Pt on Si's site next to interstitial F in diamond cubic Si [Fd-3m] (net spin 1 μB at charge 0 and 0 μB at charge -1, in a metastable form at charge 0) was studied in HISS (remark: such barriers missed their lab check, and real ones can be far lower), where its Eb (Marcus), electron capture, q = 0 equals 0.60 eV and its Marcus activation energy for hole capture by the defect in charge state -1 equals 0.42 eV.
A N-on-O substitution (NO) in A-lanthanum(III) oxide (net spin 0 μB at charge +1 and 1 μB at charge 0, in a metastable form at charge 0) was studied in DFT-r2SCAN (remark: one charge is never the lowest (negative U); the host also self-traps holes; from an extrapolated curve; such barriers missed their lab check, and real ones can be far lower), where its Marcus activation energy for hole capture by the defect in charge state 0 equals 1.77 eV.
A C-on-Al substitution (CAl) in wurtzite aluminum nitride (net spin 0 μB at charge -1 and 1 μB at charge -2, in a metastable form at charge -1) was studied in DFT-r2SCAN (remark: it has rearranged away from the named sites; one charge is never the lowest (negative U); other motions may carry the capture; one vibration describes it poorly; from an extrapolated curve; such barriers missed their lab check, and real ones can be far lower), where its Marcus activation energy for hole capture by the defect in charge state -2 equals 0.81 eV.
Ir on Zr's site in monoclinic ZrO2 [P21/c] (net spin 1 μB at charge 0 and 0 μB at charge -1) was studied in DFT-HSE06 (remark: the host also self-traps holes; such barriers missed their lab check, and real ones can be far lower), where its Marcus activation energy for hole capture by the defect in charge state -1 equals 0.97 eV.